Calculated properties

An In atom (bonded to 5 O; 3.93 Å from the defect) at an O vacancy holding one H (charge -1; as H on metal; the missing O was bonded to 1 In, 1 Ga and 1 Zn; nearest metals Ga at 1.5 Å, Zn at 1.9 Å, In at 2.0 Å, Zn at 3.4 Å and Zn at 3.7 Å) in amorphous mixed oxide of indium, gallium and zinc in the atomic proportions 2:1:2 was studied in DFT-r2SCAN (remark: such values missed their lab check, which had only other elements; a learned potential made the glass; it may ionize in a larger cell; metals trap two of the electrons, and in HSE06 such forms are almost never as stable as charge +1), where its indium-115 quadrupolar coupling C_Q equals 79 MHz and its EFG asymmetry parameter η equals 0.72.
Within PBEsol on HSE06 geometries, the Ti_Hf-F_O complex in zircon-type hafnium silicate (charge -1, spin 1, about Cs symmetry, nucleus: F with 1 Si at 1.65 Å and 1 Hf at 2.24 Å, part of the defect, 2.75 Å from the atom with the most spin) (remark: in a test radical the isotropic part was over 25% off the all-electron value) is found to have a ¹⁹F isotropic hyperfine interaction A_iso of 235 MHz and an anisotropic hf coupling A_aniso of ¹⁹F (A∥ = A_iso + 2A_aniso) of 9.48 MHz.
Within DFT-HSE06, F_O in amorphous Ga-Zn oxide (Ga:Zn = 2:1) (in place of an O atom that was bonded to Ga at 1.83 and 1.84 Å and Zn at 2.02 Å, Fermi level at the bottom of the conduction band, with 1/2 F2 and 1/2 O2 as references) (remark: a learned potential made the glass; not checked against measurements; one site in one model) is found to have an energy required to form the defect in charge state +1 of -0.10 eV and an energy required to form the defect in charge state -1 of 1.01 eV.
An In atom (neighbours O at 2.02, 2.03, 2.10 and 2.10 Å; nearest metal Ga at 3.14 Å; 2.27 Å from the defect) at an O vacancy (charge +2; the missing O was bonded to 3 In and 1 Ga; nearest metals In at 2.3 Å, Ga at 2.4 Å, In at 2.5 Å, In at 3.2 Å and Ga at 3.5 Å) in a-In-Ga-O (cation ratio In:Ga = 2:1) was studied in LAK on r2SCAN geometries (remark: such values missed their lab check, which had only other elements; a learned potential made the glass), where its indium-115 quadrupolar coupling C_Q equals 321 MHz and its EFG asymmetry parameter η equals 0.45.
Within DFT-r2SCAN, beryllium (Be) (P63/mmc) (fully relaxed (10-10)[-12-10] shear deformation) is found to have a lowest Christoffel eigenvalue ρv² over all propagation directions at 14% shear strain of 17.9 GPa.
Within HSE06//r2SCAN+rVV10, initially bare (110)-oriented GaAs after a surface uptake of 6.7 × 10¹⁴ HCl/cm² (surface area of 1.35 nm² per cell) (remark: a rebuilt layer, which a real surface needn't reach; r2SCAN+rVV10 missed its lab check on level shifts) is found to have a highest occupied energy level in the top half of the slab with respect to vacuum of -4.98 eV and an E_LUMO − E_vac for the upper half of the slab of -2.91 eV.
A Cl atom (bonded to W, and to 3 Mo of the surface; one of 2 alike) of intact adsorbed WOCl4 on bare Mo(110) (coverage 0.89 per nm²) was studied in RPBE ΔSCF on r2SCAN+rVV10 geometries (remark: not checked against measurements; partly dissociated, with a bond stretched by over 18%; at best metastable, as a reacted form is lower), where its Cl 2p3/2 binding energy shift relative to Cl bonded to W in gas-phase WOCl4 (work function of the adsorbate-free surface added) equals -1.97 eV.
the reaction Rh(acac)(cod)* → Rh(acac)* + cod* on Rh(111) precovered with 11.4 Al per nm² (1.57 nm² cell, acac: acetylacetonate, cod: 1,5-cyclooctadiene) was studied in harmonic transition-state theory on optB88-vdW//rev-vdW-DF2 (remark: the same calculation in rev-vdW-DF2 missed its lab check on clean surfaces' barriers; the layer has a lower arrangement that the search missed; the barrier may be far too high, as the path may not begin at the reactant's lowest pose; the saddle has no imaginary mode on a rigid slab; the surface itself rearranges; the search may have missed a lower arrangement of the layer; may be too fast, as any rise to the separated fragments isn't counted), where its log10 of the reaction probability per incident gas molecule at 300 °C equals 0.0.
dissociation of adsorbed SiBr3I into SiBr3* and I* on Si-terminated Mo5Si3(110) was studied in harmonic transition-state theory on optB88-vdW//rev-vdW-DF2 (remark: the same calculation in rev-vdW-DF2 missed its lab check on barriers; DFT didn't follow the whole path), where its log10 of the forward rate constant in s⁻¹ at 200 °C equals 11.7, its log10 of the forward rate constant in s⁻¹ at 300 °C equals 11.9, its log10 of the forward rate constant in s⁻¹ at 400 °C equals 12.0, its base-10 logarithm of the per-site reverse rate constant in s⁻¹ at 300 °C and unit coverages equals -4.3 and its log10 of the reaction probability per incident gas molecule at 300 °C equals 0.0.
the isolated Pt adatom on Ir(111) at an A step (square microfacet) was studied in r2SCAN+rVV10, where its step-foot site energy referenced to the terrace equals -1.314 eV.
the first intermediate in the aqueous cleavage of the Si-O bond of Si(OH)3-OH by water (helped by H2SO4) (3 further explicit waters, etchant at 1 mol/L, its parts already together, associative path; at this point: adduct) was studied in ωB97M-V/SMD//B3LYP-D4, where its Wiberg bond index (WBI) for the Si-O bond to the departing group equals 0.42, its IAO charge on the central Si atom equals 1.89 e and its intrinsic atomic orbital (IAO) charge of the departing oxygen equals -0.70 e.
Within LC-ωPBE-D3(BJ)/SMD//B3LYP-D4, hydrolytic Si–N scission mediated by aqueous NH3 in a Si(OH)3-NHSi(OH)3 cluster representing silicon nitride (3 additional explicit water molecules, 1 M etchant, associative pathway, not the lowest path found) (remark: this method missed its lab check; ωB97M-V's Si-N barriers are far below those from measured etch rates) is found to have a Gibbs free energy barrier at 25 °C (largest rise from the reactants or any preceding minimum) of 64.3 kJ mol⁻¹.